First-principles data

compound; symmetry; theory; remark; net magnetization [Bohr magnetons per atom]
TiSeS; Pnma; r2SCAN+rVV10; -; 0.00
CaAg2Sn2Cl8; Pnn2; r2SCAN+rVV10; -; 0.00
ZnInO(PO4); P212121; r2SCAN+rVV10; -; 0.00
BiSBr; P-3m1; rev-vdW-DF2; -; 0.00
K8FeSb7S16; C2; r2SCAN+rVV10; -; 0.00
TiV2Tc3; P-3m1; r²SCAN; -; 0.00
In7HfV7O28(CO4); Cm; r2SCANh; -; 0.00
Li2Al2W3TeO16; P1; r²SCAN; -; 0.00
Ti7SnO16; P21/m; r²SCAN; -; 0.00
GaTh2SiSe2; Immm; r²SCAN; -; 0.00
Sr3FeGaO6; Cmcm; r2SCAN+U; -; 0.00
orthorhombic Ni3Sb; -; r²SCAN; -; 0.00
Ba8Cu4(NO4)(AsO4)7; Pm; r2SCAN+U; -; 0.00
Th3C4Sb; I-42m; r2SCAN+rVV10; -; 0.00
ZnGa2GeAsP3; P212121; r²SCAN; -; 0.00
YMg15; P3m1; r²SCAN; -; 0.00
Sr2Fe3CuAs4; P42/mcm; r²SCAN; the magnetic order is undecided; 0.00
PdBi3; C2/c; r²SCAN; -; 0.00
SrPb2Bi; P4/mmm; r2SCAN+rVV10; -; 0.00
CuZrTaS5; Cmc21; r²SCAN; -; 0.00
IrGe2; Fm-3m; r²SCAN; -; 0.00
Ba2Ta2O7; Cmcm; r2SCAN+rVV10; -; 0.00
W16Mo15Ru; Immm; LDA; -; 0.00
Ra5Sb4Te3; C2/m; r2SCAN+rVV10; -; 0.00
BiSbS3; R3m; r2SCAN+rVV10; -; 0.00
Cu2AuZn2; I4/mmm; r²SCAN; -; 0.00
K3TlLa4Se8; R-3m; r2SCAN+rVV10; -; 0.00
YMn2Si2; I4/mmm; SCAN; -; 0.00
ScPt2In; P63/mmc; r²SCAN; -; 0.00
Zr2(CN2)N2; P-3m1; r²SCAN; -; 0.00
HgMnTe3O12; P2; r²SCAN; -; 0.00
HfZr4Ge3; I4/mcm; r²SCAN; -; 0.00